Ta2W3Mo2 (space group C2/m), neutral Ta-on-W antisite defect (TaW) (14-fold site), 28-atom cell by r2SCAN+SOC -> near-Fermi-level density of states (DOS, window half-width ≈ 0.4 eV) 0.535 states/eV per atom
TiV3C2Ge2 (space group P3m1), substitutional Al impurity at the Ge site (Al_Ge) (6-fold site), 1 in 8 by DFT-LDA -> near-Fermi-level density of states (DOS, window half-width ≈ 0.4 eV) 0.612 states/eV per atom
Nb6Mo5Pt (space group C2/m), neutral Mo-on-Nb antisite defect (MoNb) (next to 7 Mo, 6 Nb and 1 Pt), 24-atom cell by r2SCAN meta-GGA -> near-Fermi-level density of states (DOS, window half-width ≈ 0.4 eV) 0.572 states/eV per atom
La2PtNi4Sb3 (space group C222), substitutional Cd impurity at the Sb site (CdSb) (5-fold site), 1 in 9 by r2SCAN+rVV10 -> near-Fermi-level density of states (DOS, window half-width ≈ 0.4 eV) 0.670 states/eV per atom
luzonite Cu3AsS4, substitutional Zn impurity at the As site (ZnAs), 1 in 5 by HSE12s -> near-Fermi-level density of states (DOS, window half-width ≈ 0.4 eV) 0.329 states/eV per atom
Fe5Ga3 (space group Cmmm), neutral Fe-on-Ga antisite (next to 10 Fe and 2 Ga), 32-atom cell by r2SCAN+rVV10 -> near-Fermi-level density of states (DOS, window half-width ≈ 0.4 eV) 0.514 states/eV per atom, spin polarization P close to the Fermi level -36.49 %, cell spin magnetic moment 54.84 Bohr magnetons, maximum local spin moment 2.884 Bohr magnetons
WTi2O6 (space group C222) by r2SCAN meta-GGA -> near-Fermi-level density of states (DOS, window half-width ≈ 0.4 eV) 0.307 states/eV per atom, spin polarization P close to the Fermi level 40.21 %, maximum local spin moment 0.566 Bohr magnetons
Ti2Rh (space group I4/mmm) by HSE06 hybrid DFT -> near-Fermi-level density of states (DOS, window half-width ≈ 0.4 eV) 0.356 states/eV per atom
Ag6InSb (space group P4/mmm), neutral missing Sb atom (VSb), 32-atom cell by DFT-LDA -> near-Fermi-level density of states (DOS, window half-width ≈ 0.4 eV) 0.279 states/eV per atom
ScHf2Zn3 (space group P4/mmm) by vdW-DF3-opt1 -> near-Fermi-level density of states (DOS, window half-width ≈ 0.4 eV) 0.705 states/eV per atom
NiCu15 (space group P-6m2), neutral missing Cu atom (VCu) (site 3 of 5), 48-atom cell by HSE06 hybrid DFT -> near-Fermi-level density of states (DOS, window half-width ≈ 0.4 eV) 0.251 states/eV per atom
LaIr2Ga2 (space group I4/mmm), substitutional Pb impurity at the Ga site (PbGa), 1 in 10 by HISS -> near-Fermi-level density of states (DOS, window half-width ≈ 0.4 eV) 0.336 states/eV per atom
LaNi4B (space group P-31m), substitutional P impurity at the B site (PB), 1 in 6 by r2SCAN meta-GGA -> near-Fermi-level density of states (DOS, window half-width ≈ 0.4 eV) 0.566 states/eV per atom
Hf2Rh (space group Fd-3m), substitutional Sc impurity at the Hf site (ScHf) (6-fold site), 1 in 16 by optB88-vdW -> near-Fermi-level density of states (DOS, window half-width ≈ 0.4 eV) 0.928 states/eV per atom
ordered Hf0.25Ti1.75ZnN (space group P-3m1), middle pair by DFT (PBEsol) -> near-Fermi-level density of states (DOS, window half-width ≈ 0.4 eV) 0.526 states/eV per atom, E_int of the pair (< 0 for attraction) -0.022 eV
CsCl-type PdCu by mBEEF -> near-Fermi-level density of states (DOS, window half-width ≈ 0.4 eV) 1.097 states/eV per atom